Ta4SiC3 (space group Pm-3m) / PBE (remark: doubtful: the cell and its end members may not have kept one structure) / energy of mixing from TaC and TaSi in the Fm-3m structure: 365.5 meV/atom